First-principles data

compound, system, method, shortest bond length Co-Co [Å], longest bond length Co-Co [Å], bond length Co-O (to the adsorbate) [Å]
clean Co(0001), "surface Co atom (bonded to 9 Co, and to O of the adsorbate; 0.1 Å above the adsorbate-free surface's top heavy atom; one of 2 alike) beside intact adsorbed acetone, coverage 1.19 per nm²", r2SCAN+rVV10, 2.42, 2.56, 2.02